Computed values

- BaY2Ag3 (P4/mmm), (110) surface, 7.9 Å film: r2SCAN+rVV10 mean density of states in a window of roughly ±0.2 eV centred on EF 1.024 states/eV per atom